Computed values

[DFT-r2SCAN] Ba3AlSn3 (#12): Ba-5d N(EF) per eV per Ba atom = 0.33, Al-3p N(EF) per eV per Al atom = 0.16, Sn-5s N(EF) per eV per Sn atom = 0.020, Sn-5p N(EF) per eV per Sn atom = 0.19